Computed values

polar orthorhombic (space group No. 29) HfO2 co-substituted with Gd (6.25% of cation sites) and Sc (6.25% of cation sites) plus compensating O-site vacancies (3.12% of O sites), mechanically free, single Hf28Gd2Sc2O62 SQS, monodomain, long axis as 1, polarization as 3, sign of P taken from the fluorite reference; LDA (remark: not checked against measurements); elastic constant C44: 81 GPa; elastic constant C55: 81 GPa; elastic constant C66: 113 GPa